DFT results

- RbAg2VS4 in Ama2, no. 40: r²SCAN+rVV10 Rb 4p orbital occupancy per atom 6.0, DOS-weighted average of E − E_VBM over occupied Rb 4p states -10.88 eV, Ag 4d orbital occupancy per atom 9.7, DOS-weighted average of E − E_VBM over occupied Ag 4d states -3.94 eV, V 3d orbital occupancy per atom 3.8, DOS-weighted average of E − E_VBM over occupied V 3d states -3.02 eV
- Ba7BiS5 in Cmcm, no. 63: r²SCAN+rVV10 S 3p orbital occupancy per atom 5.5, occupied S 3p band center relative to the Fermi level -3.51 eV
- La6As5S in C2/m, no. 12: r²SCAN+rVV10 La 5d orbital occupancy per atom 1.9, La 4f orbital occupancy per atom 0.2, occupied La 4f band center relative to the Fermi level -2.00 eV, As 4s orbital occupancy per atom 1.5, occupied As 4s band center relative to the Fermi level -10.22 eV, As 4p orbital occupancy per atom 3.8
- Ca2U2O7 in P-1, no. 2: r²SCAN+U U 6d orbital occupancy per atom 1.6, DOS-weighted average of E − E_VBM over occupied U 6d states -4.52 eV, U 5f orbital occupancy per atom 2.6, DOS-weighted average of E − E_VBM over occupied U 5f states -1.91 eV, O 2p orbital occupancy per atom 4.8, DOS-weighted average of E − E_VBM over occupied O 2p states -3.46 eV
- L10-ordered MnIr: r2SCAN meta-GGA Mn 3d orbital occupancy per atom 5.6, occupied Mn 3d band center relative to the Fermi level -3.14 eV, Ir 5d orbital occupancy per atom 8.0, occupied Ir 5d band center relative to the Fermi level -3.42 eV
- Hf2Bi in C2/m, no. 12: r2SCAN meta-GGA Hf 5d orbital occupancy per atom 3.1, occupied Hf 5d band center relative to the Fermi level -2.00 eV, Bi 6s orbital occupancy per atom 1.6, occupied Bi 6s band center relative to the Fermi level -11.87 eV, Bi 6p orbital occupancy per atom 3.5, occupied Bi 6p band center relative to the Fermi level -3.63 eV
- AlAsO3 in R-3, no. 148: r²SCAN+rVV10 O 2p orbital occupancy per atom 5.1, DOS-weighted average of E − E_VBM over occupied O 2p states -3.64 eV
- Cu8Au4Ga in Pmm2: r2SCAN meta-GGA Cu 3d orbital occupancy per atom 9.8, occupied Cu 3d band center relative to the Fermi level -2.83 eV, Au 5d orbital occupancy per atom 9.7, occupied Au 5d band center relative to the Fermi level -4.93 eV, Ga 4s orbital occupancy per atom 1.4, occupied Ga 4s band center relative to the Fermi level -6.78 eV
- Mg14MnCu in P-6m2, no. 187: r2SCAN meta-GGA Mn 3d orbital occupancy per atom 5.6, occupied Mn 3d band center relative to the Fermi level -3.53 eV, Cu 3d orbital occupancy per atom 9.9, occupied Cu 3d band center relative to the Fermi level -2.81 eV
- Sr2Rh3PdBi4 in P-4m2: r²SCAN+rVV10 Bi 6p orbital occupancy per atom 3.5, occupied Bi 6p band center relative to the Fermi level -3.33 eV
- MgTi4GaN2 in P-6m2, no. 187: r2SCAN meta-GGA N 2p orbital occupancy per atom 4.1, occupied N 2p band center relative to the Fermi level -5.59 eV
- Mn4AuGeC2 in P-6m2, no. 187: r2SCAN meta-GGA Mn 3d orbital occupancy per atom 5.6, occupied Mn 3d band center relative to the Fermi level -3.07 eV, Au 5d orbital occupancy per atom 9.7, occupied Au 5d band center relative to the Fermi level -4.85 eV, Ge 4s orbital occupancy per atom 1.5, occupied Ge 4s band center relative to the Fermi level -9.45 eV
- Au4SnSb in C2/m, no. 12: r2SCAN meta-GGA Sb 5s orbital occupancy per atom 1.9, occupied Sb 5s band center relative to the Fermi level -9.43 eV, Sb 5p orbital occupancy per atom 3.3, occupied Sb 5p band center relative to the Fermi level -4.17 eV
- Cs2RbLaF6 in P21/c: r2SCAN meta-GGA La 4f orbital occupancy per atom 0.2, DOS-weighted average of E − E_VBM over occupied La 4f states -0.43 eV, F 2p orbital occupancy per atom 5.7, DOS-weighted average of E − E_VBM over occupied F 2p states -0.60 eV
- VIr2Pt in Ama2: r2SCAN meta-GGA V 3d orbital occupancy per atom 3.8, occupied V 3d band center relative to the Fermi level -2.69 eV, Ir 5d orbital occupancy per atom 7.9, occupied Ir 5d band center relative to the Fermi level -3.87 eV, Pt 5d orbital occupancy per atom 8.8, occupied Pt 5d band center relative to the Fermi level -4.61 eV
- CeGdSe4S2 in Amm2, no. 38: r²SCAN+rVV10 Se 4p orbital occupancy per atom 4.1, occupied Se 4p band center relative to the Fermi level -3.25 eV, S 3p orbital occupancy per atom 4.6, occupied S 3p band center relative to the Fermi level -3.08 eV